Simulation summary

compound; case; method; remark; net per-cycle Hf growth at 100 °C [atoms/nm²]; net per-cycle Si growth at 100 °C [atoms/nm²]; net per-cycle Hf growth at 200 °C [atoms/nm²]; net per-cycle Si growth at 200 °C [atoms/nm²]; net per-cycle Hf growth at 300 °C [atoms/nm²]; net per-cycle Si growth at 300 °C [atoms/nm²]
thermal ALD of HfSi on Si-terminated HfSi(210) (axes b < c < a) from HfCp2Cl2, then SiH3N(CH3)2; doses: 10 Pa for 2 s then 100 Pa for 10 s, with 5 s purges; a mean-field microkinetic model on r2SCAN+rVV10//rev-vdW-DF2 (worse than guessing on published processes); "this model missed its lab check; the model has no sink for the precursor's carbon, so any that stays limits growth; no growth of HfSi, with solid SiC favoured; that may be false, as this functional puts deposition too far uphill"; 0.00; 0.00; 0.00; 0.00; 0.00; 0.00